Computed values

crystal; space group; case; method; remark; result
gas-phase dissociation GaCl(NMe2) → GaCl + NMe2; -; -; r2SCAN-D4//ωB97X-D3(BJ); not checked against measurements; bond cleavage energy at 0 K 0.84 eV
Mn at the Σ11 (113)[1-10] symmetric tilt grain boundary in fcc Ir; -; substituting for Ir, 8.16 solute atoms per nm²; DFT (LDA); -; magnetic moment of the Mn solute 2.28 μ_B
gas-phase reaction SCl → S + Cl; -; -; PBE0-D3(BJ); not checked against measurements; "DH_298 (bond dissociation enthalpy) 295.1 kJ mol⁻¹; molar reaction entropy Δ_rS_m at 298 K and 1 bar 97 J/(mol K)"
SiCl2* on Si-terminated CoSi2(111) precovered with 16.1 Si*/nm²; -; simulation cell of 1.12 nm² in the surface plane; rev-vdW-DF2; -; "q_Bader(ads) -0.06 e; work function shift upon adsorption -0.03 eV; highest unscaled harmonic adsorbate frequency ω_max 511 cm^-1"
IrAl(110) slab with Al/Ir termination and a CO adsorbate layer; -; simulation cell of 1.02 nm² in the surface plane; RPBE//rev-vdW-DF2; "not checked against measurements; a forced packing, past saturation"; "mean energy of adsorption per adsorbed species at 12.7 nm⁻² (more negative = stronger binding, zero = unbound) -0.63 eV; mean energy of adsorption per adsorbed species at 13.7 nm⁻² (more negative = stronger binding, zero = unbound) -0.45 eV; mean energy of adsorption per adsorbed species at 15.6 nm⁻² (more negative = stronger binding, zero = unbound) -0.16 eV"
Ta2N (tantalum heminitride); P-31m; silicon diffusing by the vacancy mechanism, Ta-site substitutional–vacancy pair, vacancy also on the Ta site; optB86b-vdW on r2SCAN geometries; the same calculation in r2SCAN missed its lab check; activation energy of diffusion at a fixed vacancy concentration 2.39 eV
InGaZnO4; P2/m; F on O's site next to interstitial F, Ga and Zn ordered in rows, charge 0, on the O site with 2 Ga at 1.89 to 1.90 Å and 2 Zn at 1.99 to 2.34 Å, atom: F with 2 Ga at 1.83 to 1.98 Å and 1 F at 2.24 Å, part of the defect; DFT-r2SCAN; -; ground-state q_Bader(F) -0.79 e
gas-phase ion-pair dissociation e⁻ + VO2F → VO2⁺ + F⁻ + e⁻; -; -; CCSD(T)//ωB97X-D3(BJ); "not checked against measurements; some of this molecule's thresholds have a large triples correction"; Eth (thermochemical, 0 K) 10.88 eV
elementary step CH3C* + * → CH2C* + H* on Cu(111); -; -; r2SCAN+rVV10//rev-vdW-DF2; not checked against measurements; reaction energy with each species adsorbed separately 0.15 eV
gas-phase ion-pair formation e⁻ + AlHMe → AlH⁺ + CH3⁻ + e⁻; -; -; ωB97M-V//ωB97X-D3(BJ); not checked against measurements; Eth (thermochemical, 0 K) 9.99 eV
gas-phase reaction La(iPr)3 → LaH(iPr)2 + propene; -; -; PBE0-D3(BJ); -; "size of the imaginary frequency along the reaction coordinate at the transition state 143 cm^-1; breaking C-H bond length in the transition state 2.131 Å; breaking La-C bond length in the transition state 2.764 Å; TS La-H bond distance (bond being made) 2.144 Å"
RuAl (ruthenium monoaluminide); Pm-3m; freestanding (110) thin film (t = 1.05 nm), slab of 5 atomic layers, ordered O adlayer (7.9 atoms/nm²) on the top surface, 300 K, transport along [001]; RPBE on rescaled r2SCAN geometries; "not checked against measurements; functionals differ widely on its moments"; "ballistic conductance per unit width G/W 15.6 G₀/nm; ballistic conductance per unit cross-sectional area 1.13 ×10¹⁵ S/m²; ratio of ballistic conductance per cross-sectional area to that of the bulk 0.914; conductivity ratio σ/σ_bulk assuming equal, constant relaxation times 0.595; ballistic conductance normalized to the clean-film value in the same crystallographic direction 1.01"
reaction MoH2Cp2* + O* → MoH2(Cp)* + cyclo[CH(O)CHCHCHCH]* on Mo(110); -; -; rev-vdW-DF2; -; "Mo-C bond length in the transition state (breaking bond) 2.62 Å; C···O distance in the TS geometry (bond making) 1.73 Å; ν‡ (magnitude of the imaginary frequency, fixed slab) 451 cm^-1; q_ads(TS), net Bader charge -2.02 e; ΔE_ZPE‡ for the forward reaction -0.06 eV"
ZnO(0001) (wurtzite, hydroxylated, 5.6 bridging OH/nm²); -; "C atom (in C2H5S; bonded to 3 H and C) of reacted EtSH (split into C2H5S (on Zn) and H (on O)), adsorption density 0.92 nm⁻²"; HSE06 ΔSCF on r2SCAN+rVV10 geometries; "not checked against measurements; the slab has an unscreened polarization field; other products may be lower"; C 1s core-electron binding energy shift (ΔCEBE) from C bonded to 3 H and C in an isolated EtSH molecule -2.32 eV
diamond cubic elemental silicon; -; substitutional carbon atom complexed with the fluorine interstitial, charge +1, atom: Si with 1 F at 1.74 Å, 1 C at 1.93 Å and 2 Si at 2.38 Å, 1.7 Å from the defect; r2SCAN ΔSCF; "such values missed their lab check; one k-point can split like atoms by about 0.3 eV; the frozen core may make Si's shifts 10 to 20% too large"; "change in silicon 2p binding energy from its perfect-crystal value 2.23 eV; Si 2p BE shift due to initial-state effects, relative to the perfect lattice 2.00 eV; final-state relaxation contribution to the Si 2p BE shift from the perfect-lattice value 0.23 eV"
amorphous In-Ga-Zn-O (In:Ga:Zn = 2:1:3); -; "O atom (neighbours Ga at 1.81 Å (which has 3 O), Ga at 1.88 Å (5 O), In at 2.12 Å (5 O); 2.1 Å from the defect) at an O vacancy holding one H (charge -1; as H on metal; the missing O was bonded to 1 In, 2 Ga and 1 Zn; nearest metals Ga at 1.3 Å, In at 1.7 Å, Zn at 2.7 Å, Ga at 3.1 Å and Zn at 3.3 Å)"; DFT-r2SCAN; "such values missed their lab check; a learned potential made the glass; metals trap two of the electrons, and in HSE06 such forms are almost never as stable as charge +1"; "nuclear quadrupole coupling constant C_Q of ¹⁷O 5.05 MHz; asymmetry ηQ of the quadrupole coupling tensor 0.28"
the gas-phase ion-pair formation e⁻ + IrH2F → IrH2⁺ + F⁻ + e⁻; -; -; B2GP-PLYP-D3(BJ)//ωB97X-D3(BJ); not checked against measurements; Eth (thermochemical, 0 K) 9.42 eV
BN (boron nitride); F-43m; pure shear stress on the (111) plane in the [-1-12] direction; RPBE; the same calculation in r2SCAN missed its lab check; theoretical shear strength at the first true-stress peak 83.8 GPa
vapor-phase reaction of the acetylacetonate complex Ir(acac) with CH3OH yielding IrH(CH3O)(acac); -; acac: acetylacetonate; ωB97X-D3(BJ); -; Hirshfeld (stockholder) charge of iridium in the product 0.23 e
β-trisilicon tetranitride; P63/m; boron substituting for silicon complexed with carbon substituting for silicon, charge +1, spin 1, about Cs symmetry, nucleus: N with 1 B at 1.57 Å and 2 Si at 1.73 Å, 2.45 Å from the atom with the most spin, mean of 2 alike; r2SCAN on HSE06 geometries; in a test radical the isotropic part was over 25% off the all-electron value; "¹⁴N Fermi contact hyperfine constant 6.88 MHz; b(¹⁴N) in A∥ = a + 2b 3.06 MHz"
amorphous In-Ga-O with In:Ga = 1:1; -; "In atom (with a share of the trapped electrons; neighbours O at 2.20, 2.21, 2.24, 2.40 and 2.54 Å; nearest metal Ga at 2.70 Å; 1.65 Å from the defect) at an O vacancy (charge 0; the missing O was bonded to 1 In and 2 Ga; nearest metals Ga at 1.6 Å, In at 1.6 Å, Ga at 2.7 Å, Ga at 3.0 Å and In at 3.2 Å)"; HSE06 on r2SCAN geometries; "such values missed their lab check, which had only other elements; a learned potential made the glass"; "QCC C_Q for In-115 302 MHz; asymmetry ηQ of the quadrupole coupling tensor 0.59"
bare Ru(0001); -; reaction HfI4 → HfI3* + I*, 1.01 nm² cell; r2SCAN+rVV10; other bonds change too; "Hf–I separation at the saddle point for the bond that breaks 3.47 Å; lower limit of the transition-state imaginary frequency 42 cm^-1; zero-point energy correction to the transition-state energy relative to the separated reactants 0.00 eV"
MoOCl4 + NH3 → Mo(NH2)(OH)Cl4 (addition, gas phase); -; -; CCSD(T)//ωB97X-D3(BJ); not checked against measurements; ΔH of reaction at 298 K 80.1 kJ mol⁻¹
Hf0.5Zr0.5O2 (polar orthorhombic, No. 29) doped with La and Ta on 12.5% and 12.5% of the cation sites respectively; -; stress-free, Hf12Zr12La4Ta4O64 SQS supercell, one configuration; r2SCAN+rVV10; the polar phase is strongly distorted; "mean Bader charge on La atoms 2.15 e; mean Bader charge on Hf atoms 2.73 e; mean Bader charge on Zr atoms 2.69 e; mean Bader charge on Ta atoms 3.01 e; mean Bader charge on O atoms -1.34 e"
a-SiO2 slab with 4.1 surface OH per nm²; -; full inhibitor layer of bis(dimethylamino)dimethylsilane (bound by SiMe2(NMe2)2 + H* → SiC4H12N* + C2H7N), 2.1 molecules per nm² in a 1.45 nm² surface cell; HSE06-D3(BJ)//r2SCAN+rVV10; "r2SCAN+rVV10 missed its lab check on layers' densities and losses; one patch of a glass that a learned potential made; the slab has a lower form"; "average reaction energy per molecule -1.17 eV; adsorption reaction energy of the weakest-bound molecule in the layer (negative = exothermic) -1.26 eV"
clean TiN(100); -; "reaction RuCp2 → C10H9Ru* + H* (by C-H scission, on the surface's metal atoms; RuCp2 = bis(cyclopentadienyl)ruthenium) at a full inhibitor layer of ethanol (bound by EtOH → C2H5O* + ½ H2; 6.7 per nm²), surface cell area 1.78 nm², p = 10 Pa"; transition-state theory on optB88-vdW//r2SCAN+rVV10; "not checked against measurements; from a constrained structure, not a true saddle; with estimated vibrations"; "Arrhenius activation energy for reaction from the adsorbed state (250 °C) 3.25 eV; common logarithm of the forward reaction rate coefficient (per second, from the adsorbed state) at 250 °C -18.5; log10 of the reaction probability per impingement at T = 250 °C -30.0"
pristine W(110); -; "H2 adsorbed on a full inhibitor layer of methanesulfonic acid (bound by MeSO3H → CH3SO3* + ½ H2; 6.1 per nm²), lateral cell area: 1.48 nm²"; optB88-vdW//r2SCAN+rVV10; r2SCAN+rVV10 missed its lab check on layers' densities and losses; molecular ΔE_ads (negative for binding) -0.10 eV
the gas-phase dissociation Si(vinyl)⁺ → Si + C2H3⁺; -; -; ωB97M-V//ωB97X-D3(BJ); not checked against measurements; E_diss at 0 K 5.40 eV
gas-phase dissociation InMe(AsH3) → InMe + AsH3; -; -; ωB97M-V//ωB97X-D3(BJ); not checked against measurements; bond cleavage energy at 0 K 0.11 eV
hydroxylated α-Al2O3 (0001) facet with bridge-bonded OH at a surface concentration of 15.3/nm²; -; "Al atom (in AlClHO; bonded to O and Cl, and to 3 O of the surface) of the adsorbed product of the step O-AlCl2* + H2O → O-AlCl(OH)* + HCl (earlier: AlCl3 monomer binds at O-H and loses Cl as HCl), adsorption density 0.73 nm⁻²"; HSE06 ΔSCF on r2SCAN+rVV10 geometries; "its lab check passed, but had no case like this; the product may have lower forms"; XPS chemical shift of Al 2p3/2 from the substrate component 0.74 eV
pseudomorphic Ni on monolayer h-BN; -; -; DFT-PBEsol; the same calculation in r2SCAN+rVV10 missed its lab check on wetting; "formation energy per atom of monolayer 1 relative to the unstrained bulk metal (negative = wetting) 1.57 eV; energy per atom to add ML 2, referenced to strain-free bulk metal -0.26 eV; energy per atom to add ML 3, referenced to strain-free bulk metal 0.03 eV; excess surface energy of the monolayer-covered substrate over the bare substrate, bulk-metal reference 4.65 J/m²; −E_ads per atom for the first monolayer, relative to free atoms (positive = bound) 3.89 eV"
amorphous In-Ga-O with In:Ga = 1:5; -; "O atom (bonded to 2 In and 1 Ga; 3.61 Å from the defect) at an O vacancy (charge +2; the missing O was bonded to 2 In and 2 Ga; nearest metals Ga at 2.0 Å, In at 2.4 Å, In at 3.0 Å, Ga at 3.1 Å and In at 3.3 Å)"; HSE06 on r2SCAN geometries; "such values missed their lab check; a learned potential made the glass; includes a lasting rearrangement of the glass"; nuclear quadrupole coupling constant C_Q of ¹⁷O 6.26 MHz